{"formula": "Ba₃YbInS₆", "sg": "R3̄c", "xc": "r²SCAN+rVV10", "mean Bader effective charge Q_B of Ba [e]": 1.49, "mean Bader effective charge Q_B of Yb [e]": 1.85, "mean Bader effective charge Q_B of In [e]": 1.39, "mean Bader effective charge Q_B of S [e]": -1.29}
{"formula": "Hf₆C₂ON₃", "sg": "C2/m", "xc": "DFT (r2SCAN)", "enthalpy of formation [eV atom⁻¹]": -1.79}
{"formula": "Ba4Mg3Al", "sg": "P4/mmm", "xc": "DFT (r2SCAN)", "average volume of barium atoms by Bader partitioning [Å³]": 35.0, "average volume of magnesium atoms by Bader partitioning [Å³]": 45.6, "average volume of aluminum atoms by Bader partitioning [Å³]": 45.1}
{"formula": "Cs₃Cd₂Cl₄F₃", "sg": "Imm2", "xc": "hybrid DFT (HSE06)", "calculated bandgap energy [eV]": 4.70}
{"formula": "Rb₂Ta(IO₃)₆", "sg": "R3̄", "xc": "DFT (r2SCAN)", "nearest-neighbour I–O distance [Å]": 1.81, "nearest-neighbour Ta–O distance [Å]": 1.99, "nearest-neighbour Rb–O distance [Å]": 2.95}
{"formula": "Sc₂Ge₃", "sg": "Immm", "xc": "DFT (r2SCAN)", "calculated bandgap energy [eV]": 0.00}
{"formula": "Ba4Bi2O", "sg": "I4/mmm", "xc": "r²SCAN+rVV10", "mean Bader effective charge Q_B of Ba [e]": 1.30, "mean Bader effective charge Q_B of Bi [e]": -1.86, "mean Bader effective charge Q_B of O [e]": -1.48}
{"formula": "Rh₂Pt₄Cu₃", "sg": "C2/m", "xc": "DFT (r2SCAN)", "g(E_F) [per eV per atom]": 1.08}
{"formula": "C5H8N4OS", "sg": "P21/c", "xc": "r²SCAN+rVV10", "electric field gradient (EFG) V_zz at oxygen nuclei [×10²¹ V/m²]": -13.5, "O-site field-gradient asymmetry parameter": 0.52, "O NQCC (absolute value) [MHz]": 8.37, "O NQR frequency ν_NQR (highest line) [MHz]": 2.40, "electric field gradient (EFG) V_zz at sulfur nuclei [×10²¹ V/m²]": 17.4, "S-site field-gradient asymmetry parameter": 0.84}
{"formula": "NbSe₂ (niobium diselenide)", "sg": "P6₃/mmc", "xc": "r²SCAN+rVV10", "g(E_F) [per eV per atom]": 0.49}
{"formula": "PtCu3Au", "sg": "C2/c", "xc": "DFT (r2SCAN)", "CIELAB lightness L*": 82, "CIELAB a* (+ red, − green)": 1, "CIELAB b*": 5, "colour coordinate C* (CIELAB)": 5}
{"formula": "MgCo₂SbO₆", "sg": "R3", "xc": "r²SCAN+U", "elastic stiffness constant C11 [GPa]": 332, "elastic stiffness constant C12 [GPa]": 131, "elastic stiffness constant C13 [GPa]": 105, "elastic stiffness constant C33 [GPa]": 262, "elastic stiffness constant C44 [GPa]": 69.5, "elastic stiffness constant C14 [GPa]": 7.7}
{"formula": "Zr₃AuAl₃", "sg": "Cmcm", "xc": "DFT (r2SCAN)", "product of resistivity and electron mean free path along the least favourable axis [×10⁻¹⁶ Ω m²]": 37.7}
{"formula": "Am₂Nb₂O₇", "sg": "Cmc2₁", "xc": "DFT (r2SCAN)", "g(E_F) [per eV per atom]": 0.52}
{"formula": "GdAuAl₄Ge₂", "sg": "R3̄m", "xc": "DFT (r2SCAN)", "reflectance at 450 nm [%]": 51, "reflectance at 550 nm [%]": 48, "reflectance at 633 nm [%]": 47, "reflectance at 650 nm [%]": 46}
{"formula": "half-Heusler HoNiBi", "xc": "hybrid DFT (HSE06)", "remark": "4f levels left out", "calculated lowest direct bandgap [eV]": 1.11}